At the r²SCAN level, LaLuCu₂O₆ [R32, No. 155] (remark: doubtful: the cell and its end members may not have kept one structure) shows an energy of mixing ΔE_mix (reference states: LaCuO₃ and LuCuO₃, both in space group R-3c) of 17.39 meV/atom.